With PBEsol, we obtain for NaTlI₂ (R3m) a lowest zone-center optical phonon frequency (negative if imaginary) of 46.21 1/cm, a mean electronic dielectric constant ε_∞ of 4.683, a directionally averaged long-wavelength refractive index of 2.164 and a birefringence n_∥ − n_⊥ relative to the optic axis of 0.109. With r2SCAN, we obtain for Hf₄ZrN₄ (I4/m) a lowest zone-center optical phonon frequency (negative if imaginary) of 123.0 1/cm. With r2SCAN+D3(BJ), we obtain for VF₂Cl₂ (P2/c) (at 3 GPa) a lowest zone-center optical phonon frequency (negative if imaginary) of 75.81 1/cm. With r2SCAN+rVV10, we obtain for TiMo₃Se₂Te₆ (P3m1) a lowest zone-center optical phonon frequency (negative if imaginary) of 14.43 1/cm.